With DFT-HSE06, we obtain for tetragonal CdAlSiAs3 in I-42d, tetragonal a V/N of 23.6 Å³ per atom.
With DFT-r2SCAN, we obtain for Li2Tc4O9 in P-3c1 a V/N of 10.5 Å³ per atom.
With DFT-r2SCAN, we obtain for orthorhombic K4ZnTe3 in Pmc21, orthorhombic (no spin) a V/N of 38.6 Å³ per atom.
With DFT-r2SCAN, we obtain for orthorhombic ZnHfN2 in Pna21, orthorhombic a V/N of 13.4 Å³ per atom.
Calculations on Li2TlBi in R-3m with r2SCAN+rVV10 yield a V/N of 22.6 Å³ per atom.
Calculations on monoclinic SrAlSbO4 in P21/c, monoclinic with DFT-r2SCAN yield a V/N of 17.5 Å³ per atom.
With DFT-r2SCAN, we obtain for cubic Hf3VPd4Sn4 in P-43m, cubic a V/N of 20.7 Å³ per atom.
Calculations on Rh5As4P in P21/c with r2SCAN+rVV10 yield a V/N of 15.1 Å³ per atom.